formula  system  functional  remark  vertical CTL from q = +2 to q = +1 with respect to the GaAs VBM [eV]  structural relaxation energy after vertical charging, q = +2 to q = +1 [eV]  ΔQ (+2/+1) [amu^½ Å]
Ga-site vacancy close to the HfO$_2$/GaAs(110) interface  interface 2 (lower GaAs (110) vs HfO$_2$), 3.3 Å into GaAs, site with 4 As bonds  HSE06 hybrid DFT  one site in one model; one charge is only metastable; the defect moves or rebonds away from this site; includes a wider rearrangement of the stack; not converged with the cell's size; this method missed its lab check; includes rebonding  0.54  0.73  27.1